rutile GeO<sub>2</sub> (P42/mnm) doped with Nb on 2.08% of the Ge sites (7.5×10²⁰ cm⁻³), periodic dopants in the neutral charge state, lattice vectors of the r2SCAN-relaxed undoped host, spin-orbit effects omitted
functional: LAK on r2SCAN geometries
remark: not checked against measurements
calculated ε̄_d(maj) − E<sub>V</sub> of the in-gap Nb d level, majority spin: 2.36 eV
calculated E<sub>min</sub>(Nb d, majority spin, gap) − E<sub>VBM</sub>: 2.36 eV
calculated majority-spin Nb d gap-level top, E − E<sub>VBM</sub>: 2.37 eV
percent occupancy of the majority-spin Nb d level in the forbidden gap: 100 %
Nb site-projected fraction of the majority-channel Nb d-like gap level: 81 %